First-principles data

rev-vdW-DF2 gives ordered Sc2Se1.5Te1.5 [R-3m] an atomic volume of 27 Å³ per atom.
SG4 predicts that BaLaN [P4/nmm] has an atomic volume of 30 Å³ per atom.
rVV10 predicts that ZrTeFI [R3m] (R3m-type order, 55% pairs of dissimilar atoms) has an atomic volume of 26 Å³ per atom.
OFR2 predicts that Co4In3Sn2Sb [P3m1] has an atomic volume of 18 Å³ per atom.